Calculated properties

| Compound | Symmetry | Case | Theory | Remark | Result |
|---|---|---|---|---|---|
| CsRbTe | P4/nmm, tetragonal | ε_biax = -1.5% in the (001) plane | DFT (r2SCAN) | - | lattice constant a 6.094 Å; lattice constant c 8.886 Å; density 3.482 g/cm³; mean distance to the nearest neighbour 3.748 Å; shortest distance from Rb to its first shell of neighbours 3.701 Å; longest distance from Rb to its first shell of neighbours 3.701 Å |
| Ba3Al2MoO9 | P-3m1, trigonal | at 6 gigapascals | hybrid DFT (HSE06) | - | calculated smallest direct gap 3.169 eV |
| CsSnBr3 | I4/mcm | - | DFT (r2SCAN) | without LO-TO splitting | top optical phonon 152 cm-1 |
| CaMgRh2N2 | Fmmm, orthorhombic | - | DFT (LDA) | doubtful: it includes the strain energy of another functional's geometry | energy of formation -0.6 eV/atom |
| Mg3Pb4S7 | R-3m, rhombohedral | +1.5% strain applied along the [0001] axis | DFT (r2SCAN) | - | energy relative to the unstrained cell 1.424 meV/atom; uniaxial stress, positive in tension 1.335 GPa |
| Rh3P3I5Cl | P31m, trigonal | - | vdW-DF2 | without LO-TO splitting | top optical phonon 376 cm-1 |
| Rh6As3P | Fmm2, orthorhombic | - | vdW-DF-cx | doubtful: it includes the strain energy of another functional's geometry | energy of mixing from Rh3P2 and Rh3As2 in the P-4m2 structure -4.910 meV/atom |
| Sb4S5Te | C2/m | - | PET-OMAD-S (machine-learned potential) | - | lowest optical phonon at the zone centre (negative if imaginary) -88.90 cm⁻¹ |